Compound; Space group; Theory; Colour parameter L*; Redness (a*); b* coordinate in CIELAB colour space; CIELAB chroma C*
DyCoIn5; P4/mmm, no. 123; r2SCAN; 84; -4; 1; 4
Ti5Rh4Ir; P4/mmm, no. 123; r2SCAN; 76; 3; -1; 3